Task: estimate the LDA result for TaAs (P-6m2).
Answer: density of electronic states g(E) within roughly 0.2 eV on either side of the Fermi level 0.142 states/eV per atom and avg. Fermi velocity vF 3.828 10⁵ m/s

Q: What does HSE06 give for Ag3Pd4 (I4/mmm, #139)?
A: The density of electronic states g(E) within roughly 0.2 eV on either side of the Fermi level is 0.373 states/eV per atom.

Q: What does HSE06 give for Cu4NiZr (F-43m, #216)?
A: The density of electronic states g(E) within roughly 0.2 eV on either side of the Fermi level is 0.279 states/eV per atom.

Q: What does PBEsol+SOC give for CoTe5 (P2/m, #10)?
A: The density of electronic states g(E) within roughly 0.2 eV on either side of the Fermi level is 0.594 states/eV per atom.